Computed values

Task: estimate the r²SCAN result for monoclinic Ta2Se3 (P21/m, No. 11) (+0.5% strain applied along the [100] axis).
Answer: volume 20.4 Å³ per atom

Task: estimate the PBEsol result for monoclinic Y2Cd3Si2 (C2/m, No. 12).
Answer: volume 20.7 Å³ per atom